Computed values

formula	space group	system	functional	remark	r2SCAN+U phonon thermal conductivity in the b direction at 300 K from the Boltzmann transport equation with one element's atomic mass changed [W/mK]	c-axis lattice thermal conductivity at 300 K from the Boltzmann transport equation in r2SCAN+U with the atomic mass of one element modified [W/mK]
magnesium nickel oxide (MgNiO$_{2}$)	R$\bar{3}$m	temperature: 300, mass of: Mg, mass: 58.7	Boltzmann equation in r²SCAN+U, with Mg's mass set to 58.7	without scattering by spins	25.18	26.20
magnesium nickel manganese fluoride (MgNiMnF$_{6}$)	P4$_{2}$nm	temperature: 300, mass of: Mg, mass: 57.0	Boltzmann equation in r²SCAN+U, with Mg's mass set to 57	without scattering by spins	7.84	10.88
hafnium vanadium oxide (HfV$_{3}$O$_{8}$)	Pc	temperature: 300, mass of: Hf, mass: 50.9	Boltzmann equation in r²SCAN+U, with Hf's mass set to 50.9	without scattering by spins	3.05	3.39
potassium molybdenum oxide (KMoO$_{2}$)	R$\bar{3}$m	temperature: 300, mass of: K, mass: 23.0	Boltzmann equation in r²SCAN+U, with K's mass set to 23	without scattering by spins	20.14	6.84